[r²SCAN] SrHfZrIr2 in I-4m2, #119: unsigned quadrupole coupling constant (QCC) of Hf = 1681 MHz, Hf NQR frequency ν_NQR (highest line) = 360 MHz
[r2SCAN+rVV10] RbAuSe2S in C2/c, #15: unsigned quadrupole coupling constant (QCC) of Au = 648 MHz, Au NQR frequency ν_NQR (highest line) = 324 MHz